DFT results

Crystal & Space group & Case & Method & Remark & Result \\
\hline
La2ScGaO6 & P21/c, no. 14 & - & r²SCAN & - & magnetic moment per atom 0.00 μ_B/atom \\
NaPd3S4 & Pm-3n & (110) surface & r²SCAN & - & surface energy 0.65 J/m^2 \\
C14 ScOs2 & - & - & r²SCAN & - & volume per atom 16.5 Å³/atom \\
Sr23Ni24TiO72 & P1, no. 1 & - & r²SCAN+U & the magnetic order is undecided & largest atom-resolved magnetic moment 0.92 μB; μ_0M_s 0.02 T \\
X1-Tb2SiO5 & - & - & HSE & 4f levels left out & calculated lowest direct bandgap 6.64 eV \\
ZnAlPSe & R3m, no. 160 & - & r²SCAN+rVV10 & - & density ρ 3.94 g/cm3; E_compound − E_competing phases 8 meV per atom; atomisation energy per atom 3.69 eV/atom \\
InHf3N2(10-12) & P63/mmc, no. 194 & - & DFT-LDA & - & workfunction 3.65 eV \\
Sr2(O2)F2 & C2/m, no. 12 & - & derived from r²SCAN+rVV10, and from the RPA on the lowest face (on RPBE's orbitals, with r²SCAN+rVV10's relaxation) & - & Griffith fracture toughness (RPA) 0.297 MPa √m \\
Nb7Ru6B8 & P6/m & (11-21) surface & r²SCAN & - & surface energy 3.12 J/m^2 \\
PdGa(1 0 0) & P213, no. 198 & - & r²SCAN & - & r2SCAN E_ads(H2, molecular) -0.16 eV \\
TiNb2C2 & C2/c, no. 15 & N in dilute solid solution & r²SCAN & - & E_sol(N_C) -2.75 eV; solution energy of N on the C site at saturation 0.59 eV; relaxation volume of N on the C site -2.1 Å³ \\
Li5ICl4 & R-3m & - & r²SCAN & - & heat of formation -1.89 eV/atom \\